Calculated properties

| crystal | space group | method | V/N [Å³/atom] |
|---|---|---|---|
| Al1 Ba1 Nb1 O5 | C2/c, no. 15 | HSE06 hybrid DFT | 14.0 |